Simulation summary

crystal  symmetry  case  method  remark  ω_max(Γ) [1/cm]
monoclinic Rb6H4ClF  C2/m  -  PET-MAD-S 1.6 (machine-learned potential)  without LO-TO splitting  714
rhombohedral Sr3Bi2Se4Te2  R-3m  -  SevenNet-l3i5+D3(BJ) (machine-learned potential)  without LO-TO splitting  181
RbTe  Pbam  +2.4% uniaxial strain along [100]  DFT (PBEsol)  without LO-TO splitting  159
α-NbO2  -  biaxial ε_∥ = -0.5%, (001) plane  MACE-MPA-0 (machine-learned potential)  without LO-TO splitting  637